| formula | case | functional | remark | overall free-energy barrier ΔG‡ (25 °C, largest climb from the reactants or any earlier minimum) [kJ mol⁻¹] | log10(k_Eyring/s⁻¹) per bond at 25 °C in pure water |
|---|---|---|---|---|---|
| aqueous cleavage of the Si-Si bond of SiH(OH)-SiH2 in the ring SiH(OH)(SiH2)3 (a cluster model of amorphous silicon) by water | 3 further explicit waters, in pure water, direct path with no adduct | PBE0-D3(BJ)/SMD//B3LYP-D4 | this method missed its lab check | 64.8 | 1.4 |